First-principles data

* amorphous In-Zn mixed oxide with a molar In-to-Zn ratio of 2:1, In atom (neighbours O at 2.07, 2.10, 2.11 and 2.33 Å; nearest metal In at 3.09 Å; 2.16 Å from the defect) at an O vacancy holding one H (charge 0; as H on metal; the missing O was bonded to 4 In; nearest metals In at 2.0 Å, In at 2.2 Å, In at 2.2 Å, In at 2.7 Å and Zn at 3.6 Å): DFT-r2SCAN (remark: not checked against measurements; a learned potential made the glass; it may ionize in a larger cell; this method's Ga and In couplings were 30 to 70% too small in two measured radicals; the isotropic part lacks core polarization; this form is never the stable one in HSE06) ¹¹⁵In hyperfine tensor average (Axx + Ayy + Azz)/3 1178 MHz, smallest-magnitude principal value of the ¹¹⁵In hyperfine tensor 1138 MHz, A_mid(¹¹⁵In) (hyperfine principal value of intermediate magnitude) 1140 MHz, largest-magnitude principal value of the ¹¹⁵In hyperfine tensor 1255 MHz
* fluorinated monoclinic HfO2(001), with 7.6 bridging F per nm², recoil ejection of HfF from the surface, kick along the outward normal to the group HfF as a whole with ligands that it shared with its neighbours, which has 4 Hf-O, 1 Hf-F and 1 F-Hf bonds to the surface and whose Hf lies 1.13 Å below the highest atom, 1.06 nm² cell at 0 K, one trajectory after a recoil of 14.26 eV: r2SCAN molecular dynamics (remark: may be off, as the trajectory didn't conserve energy well) magnetic moment summed over the atomic spheres of the HfF at 15.18 fs 0.00 μB, magnetic moment summed over the atomic spheres of the HfF at 31.57 fs 0.00 μB, magnetic moment summed over the atomic spheres of the HfF at 49.51 fs 0.00 μB, magnetic moment summed over the atomic spheres of the HfF at 69.26 fs 0.00 μB, magnetic moment summed over the atomic spheres of the HfF at 98.45 fs 0.00 μB, magnetic moment summed over the atomic spheres of the HfF at 137.65 fs 0.00 μB
* TiN(111) slab capped by a complete O plane in place of the next N plane, with one O–H bond per three capping O atoms, F atom (bonded to Hf; accepting an H bond from O; one of 3 alike) of intact adsorbed HfF4, adsorbed at an areal density of 1.08/nm²: r2SCAN ΔSCF on r2SCAN+rVV10 geometries (remark: its lab check passed, but had no case like this; an idealized termination) binding energy Eb of the fluorine 1s level with respect to the Fermi energy after calibration to one experimental line 686.09 eV
* Si2N2O (space group Cmc21), vacancy–hydrogen defect pair (Va_N–H_i), charge +1, spin 1/2, about C1 symmetry, nucleus: O with 2 Si at 1.59 to 1.64 Å, 4.62 Å from the atom with the most spin: PBEsol on HSE06 geometries (remark: this charge is never the stable one) Fermi contact hyperfine coupling a_iso of ¹⁷O -14.5 MHz, anisotropic part b of the ¹⁷O hyperfine interaction (A∥ = a_iso + 2b) -6.31 MHz, ¹⁷O quadrupole coupling constant -4.67 MHz, spin-up minus spin-down electron count in the atom's Voronoi cell 0.037 electrons
* rutile-type TiO2 with 1 Al and 1 V substituted on the Ti sublattice per 8-formula-unit cell, energetically most favorable arrangement found, stress-free (P1), referred to the ideal rutile cell with a ≤ b: r2SCAN+rVV10 (remark: not checked against measurements) a-axis lattice constant 4.568 Å, unit cell parameter b 4.572 Å, c-axis length 2.926 Å, V/f.u. 30.55 Å³, maximum deviation of the cell angles from 90° 1.0 degrees
* melt-quenched amorphous InGaZnO4 (quench rate 3 K/ps), Ga atom (bonded to 4 O; 2.50 Å from the defect) at interstitial H (charge -1; as a hydroxyl; nearest metals Ga at 2.4 Å, Ga at 2.5 Å, Zn at 2.5 Å, Ga at 2.6 Å and In at 2.7 Å): LAK on r2SCAN geometries (remark: such values missed their lab check; a learned potential made the glass; metals trap two of the electrons, and in HSE06 such forms are almost never as stable as charge +1; includes a lasting rearrangement of the glass) NQCC C_Q for Ga-71 -8.2 MHz
* Ru on W's site in amorphous W2N, mean over sites: PBEsol on r2SCAN geometries (remark: not checked against measurements; a learned potential made the glass) E_sub with μ_Ru and μ_W set to the bulk elements -0.07 eV
* Ta substituting for Al at the 180° domain wall on (21-30) in wurtzite AlN, kinked IDB*, kink spacing 2½ cells, migrating by kink motion, charge state +2, one defect per 82 Å² of wall: HSE06 on r2SCAN+rVV10 geometries (remark: not checked against measurements; uncorrected for its images' field, which can attract the wall) ΔE‡ of the domain-wall step through the defect, easier direction 0.650 eV, energy barrier for the domain wall to step through the defect in the harder direction 0.652 eV, ΔE_barrier for the DW to pass the defect, overall, easier direction 1.116 eV, maximum cumulative energy rise as the domain wall passes the defect, harder direction 1.166 eV
* Cu (111), bare, reaction RuCpEt(CO)2 → Ru(C5H5)Et(CO)* + CO* (RuCpEt(CO)2 = dicarbonyl(cyclopentadienyl)(ethyl)ruthenium), 0.88 nm² supercell: r2SCAN+rVV10 (remark: not checked against measurements) ΔE_rxn (separated reactants → adsorbed products) -1.13 eV
* Mo native oxide, modeled as a-MoO3 with 4.1 OH/nm², H2 adsorbed, A = 1.46 nm², P = 10 Pa: transition-state theory on rev-vdW-DF2//r2SCAN+rVV10 (remark: not checked against measurements; one patch of a glass that a learned potential made) base-10 logarithm of the equilibrium fractional coverage of the intact adsorbate at 250 °C, without reactions -7.9
* the reaction Ti(N(CH3)2)2Cl2* + Al(CH3)2* → Ti(N(CH3)2)2Cl* + Al(CH3)2Cl* on Al-terminated γ-TiAl(110): rev-vdW-DF2 (remark: this method missed its lab check) transition-state energy relative to the separately adsorbed reactants 0.52 eV
* Ru(0001) surface with a monolayer of hydrogen adsorbed at fcc hollow sites, surface Ru atom (bonded to 2 H and 9 Ru, and to C of the adsorbate; 0.2 Å above the adsorbate-free surface's top heavy atom) beside reacted hexafluorobutadiene (turned into C4HF6 (with H from the slab, on Ru)), adsorbed at an areal density of 0.99/nm²: r2SCAN on r2SCAN+rVV10 geometries (remark: other products may be lower) ground-state q_Bader(Ru) 0.23 e, Bader charge on Ru in the core-hole state, including the charge of the hole -0.10 e
* gaseous RuCl3(NH2), name: amidotrichlororuthenium: r2SCAN-D4//ωB97X-D3(BJ) E(triplet) − E(singlet) 0.13 eV
* otherwise H-covered 4H-SiC(000-1), reaction Cl* + H* → HCl(g) (recombinative desorption) at two neighbouring top atoms (C-Cl and C-H), 0.98 nm² cell: HSE06-D3(BJ)//r2SCAN+rVV10 (remark: not checked against measurements; its electronic state is in doubt) E_rxn, adsorbed final state, no desorption 3.48 eV, energy cost of desorbing the gaseous product from the surface 0.21 eV
* gaseous FeO2, name: iron dioxide: ωB97X-D3(BJ) (remark: a ground state's spin is unsure) harmonic wavenumber of normal mode 1 of 3 in order of increasing frequency 302 cm-1, harmonic wavenumber of normal mode 2 of 3 in order of increasing frequency 977 cm-1, harmonic wavenumber of normal mode 3 of 3 in order of increasing frequency 999 cm-1
* adsorbate-free amorphous Al2O3, reaction Al(CF3COO)2* + CF3COOH(g) → Al(CF3COO)3* + H* (on O) at a top Al atom (originally bonded to 3 O), 1.11 nm² surface cell: RPBE//r2SCAN+rVV10 (remark: not checked against measurements; crowded by its periodic images; one patch of a glass that a learned potential made) energy of reaction for ligand uptake -0.38 eV